PBEsol predicts that Lu_Hf (site 2 of 4) in Hf4S3Se4Te (P3m1) (1-in-12 replacement) (remark: doubtful: it includes the strain energy of another functional's geometry) has a substitution energy of 0.10 eV. LDA gives BiIn3Se6 (P21/m) a calculated bandgap energy of 0.95 eV.